When Al7Ru (space group P4/mmm, #123) is calculated with DFT-PBEsol (remark: without LO-TO splitting), the highest optical phonon frequency at Γ is 357 cm⁻¹.
We ran DFT (LDA) on CdMgP4Si2 (space group I-4, #82) (remark: without LO-TO splitting) and found that its highest optical phonon frequency at Γ is 491 cm⁻¹.
We ran DFT (LDA) on Cd2PbSTe2 (space group P3m1, #156) (remark: without LO-TO splitting) and found that its highest optical phonon frequency at Γ is 243 cm⁻¹.
When AlNaS2 (space group R-3m, #166) is calculated with PET-OMAD-S (machine-learned potential) (remark: without LO-TO splitting), the highest optical phonon frequency at Γ is 436 cm⁻¹.